First-principles data

When MoReTe4 (P-6m2) is calculated with GGA-PBE (remark: doubtful: it includes the strain energy of another functional's geometry), the ΔEf is -0.04 eV per atom. When tetragonal zircon VBiO4 (+2.4% uniaxial strain along [110]) is calculated with SevenNet-0 (machine-learned potential), the energy relative to the unstrained structure is 1.027 meV per atom and the uniaxial stress (tension positive) is 0.983 GPa. We ran GGA-PBE on AlCu2Ag (F-43m, cubic) and found that its calculated band gap is 0.00 eV. We ran GGA-PBEsol on La5Ge3 (P6_3/mcm, hexagonal) and found that its cell volume per atom is 29.1 A^3/atom. We ran GGA-PBE on a 2D form of PtO2 and found that its ionization potential is 6.96 eV. We ran GGA-PBEsol on YAlBN3 (P3m1) and found that its cell volume per atom is 11.1 A^3/atom. When SnCuAg2 (P3m1, trigonal) (at 2 GPa) is calculated with DFT-LDA (remark: doubtful), the near-Fermi-level density of states (DOS, window half-width ≈ 0.4 eV) is 0.314 states/eV per atom. We ran GGA-PBEsol on ZnCs2F4 (I4/mmm, tetragonal) (at 2 GPa) and found that its cell volume per atom is 17.7 A^3/atom. We ran TPSS on SnSiO4 (Pc) (-2% biaxial strain in the (001) plane) and found that its cell volume per atom is 15.7 A^3/atom. When Ge5Si2C3 (Cm) (at 12 GPa) is calculated with GGA-PBEsol, the cell volume per atom is 12.8 A^3/atom. We ran optB86b-vdW on TiCrS4 (P-6m2) (remark: doubtful) and found that its calculated band gap is 0.00 eV. We ran PET-OMAD-S (machine-learned potential) on Ga2TeSe (Fmmm, orthorhombic) (+0.5% biaxial strain in the (001) plane) and found that its energy relative to the unstrained structure is 0.289 meV per atom and its mean biaxial stress (tension positive) is 0.384 GPa. We ran rev-vdW-DF2 on MoW3S6Se2 (Cm) (+1.6% uniaxial strain along [001]) and found that its hole effective mass (harmonic mean over directions) is 0.668 m_e. We ran HSE06@PBE on YGa2N3 (Cm) (at 2.5 GPa) and found that its calculated band gap is 2.42 eV. When GaSc4N5 (I4/mmm, tetragonal) is calculated with PET-MAD-S 1.6+D3(BJ) (machine-learned potential), the compression modulus is 209 GPa. When NbTaSi2 (R-3m, rhombohedral) is calculated with GGA-PBEsol, the cell volume per atom is 16.6 A^3/atom.